DFT results

1. CaAg2HfF8 in Pmmm: r²SCAN per-atom electron population of the occupied Ag(4d) states 10, occupied Ag 4d band centre relative to the VBM -0.62 eV, per-atom electron population of the occupied Hf(5d) states 1.4, occupied Hf 5d band centre relative to the VBM -5.81 eV, per-atom electron population of the occupied F(2p) states 5.6, occupied F 2p band centre relative to the VBM -4.17 eV
2. Er1 O2 Sc1 Te1 in No. 11: r²SCAN per-atom electron population of the occupied Te(5s) states 1.7, occupied Te 5s band centre relative to the VBM -10.79 eV, per-atom electron population of the occupied Te(5p) states 4.8, occupied Te 5p band centre relative to the VBM -2.20 eV
3. Hf4 In1 Rh5 in No. 123: r²SCAN per-atom electron population of the occupied Hf(5d) states 2.8, hafnium 5d band centre (filled states only, Fermi level at zero) -3.36 eV, per-atom electron population of the occupied Rh(4d) states 8.3, rhodium 4d band centre (filled states only, Fermi level at zero) -3.31 eV, per-atom electron population of the occupied In(5s) states 1.1, indium 5s band centre (filled states only, Fermi level at zero) -6.94 eV
4. Nb1 Ni5 Sn5 Zr4 in No. 160: r²SCAN per-atom electron population of the occupied Zr(4d) states 3.1, zirconium 4d band centre (filled states only, Fermi level at zero) -2.78 eV, per-atom electron population of the occupied Nb(4d) states 4.3, niobium 4d band centre (filled states only, Fermi level at zero) -2.98 eV, per-atom electron population of the occupied Ni(3d) states 8.8, nickel 3d band centre (filled states only, Fermi level at zero) -2.86 eV